the monoclinic Bi2Se3O10(110)/grossite CaAl4O7(11-1) interface was studied in r2SCAN+rVV10 with HSE06 band edges (remark: this method missed its lab check), where its conduction band discontinuity ΔEc (positive if higher in the film) equals -2.35 eV.

Sr2PtSn6 [Amm2] was studied in r2SCAN meta-GGA, where its electric field gradient (EFG) Vzz at platinum nuclei equals -10.2 ×10²¹ V/m² and its EFG asymmetry parameter η at the Pt site equals 0.32.

Interstitial O in La2MoO6 [I41/acd] (in the growth that favours it most) was studied in r2SCAN with HSE06 band edges, where its formation energy in the +2 charge state with the Fermi level at the valence band maximum equals 0.20 eV.

Within r2SCAN+rVV10 with HSE06 band edges, Cmce FeSi2(110) on Fm-3m PbSe(111) (remark: this method missed its lab check) is found to have a conduction band discontinuity ΔEc (positive if higher in the film) of 1.20 eV.

Sr2N2Br [C2/c] was studied in r2SCAN shifted to the HSE06 gap, where its direct contribution to the absorption coefficient at 589 nm equals 28 per μm.

Within r2SCAN meta-GGA, Ir-193 Moessbauer spectrometry of Sc4Ir2Pd [R-3m] is found to have a ΔEQ(Ir) of -0.05 mm/s.

Va(S)^{×} in Rb2LiVS4 [Fddd] (S-rich regime) was studied in r2SCAN+rVV10, where its change in total magnetization equals 2 μ_B.

Within DD-RSH-CAM, v(Ta) in Sr2InTaO6 [C2/m] is found to have a trap level Et − Ev (3+/2+) of 2.08 eV, a trap depth Ec − Et (3+/2+) of 5.03 eV, a trap level Et − Ev (2+/1+) of 2.38 eV and a trap depth Ec − Et (2+/1+) of 4.73 eV.